DFT results

RPBE//rev-vdW-DF2 run on the reaction Ru(C6H6)(chd)* → Ru(cyclo[CCHCHCHCHCH])(chd)* + H* on Ru(0001) precovered with 7.5 CO per nm², 1.59 nm² cell, chd: 1,3-cyclohexadiene (remark: the reactant is unbound in this method, so this means little) finished: activation energy (Ea) relative to the adsorbed reactant state = 0.62 eV
r²SCAN+rVV10//rev-vdW-DF2 run on reaction Ir(EtCp)(cod)* → Ir(cyclo[CCH2CH2CHCHCH2CH2CH])(EtCp)* + H* on Ir(211) precovered with 5.5 H per nm², 1.82 nm² cell, cod: 1,5-cyclooctadiene (remark: the same calculation in rev-vdW-DF2 missed its lab check on clean surfaces' barriers; an adsorbate's ring lies on the surface, and has nearly left its metal; the barrier may be far too high, as the path may not begin at the reactant's lowest pose) finished: activation energy (Ea) relative to the adsorbed reactant state = 0.65 eV
r²SCAN+rVV10//rev-vdW-DF2 run on dissociation of adsorbed HCOOH into adsorbed HCOO and H on CH2CHCHCH2-precovered Mo(110) (1.8 CH2CHCHCH2 per nm²), surface cell area 1.12 nm² (remark: the same calculation in rev-vdW-DF2 missed its lab check on clean surfaces' barriers; the layer has a lower arrangement that the search missed) finished: activation energy (Ea) relative to the adsorbed reactant state = 0.51 eV, reverse activation barrier from the separately adsorbed products = 2.14 eV, coverage-induced shift of the transition-state energy from its clean-surface value, both relative to the gas phase = -0.03 eV
RPBE//rev-vdW-DF2 run on the reaction Rh(C2H4)2(Cp)* → Rh(C2H4)(Cp)* + C2H4* on Rh(111) precovered with 7.6 CO per nm², 1.57 nm² cell (remark: the reactant is unbound in this method, so this means little) finished: activation energy (Ea) relative to the adsorbed reactant state = 2.70 eV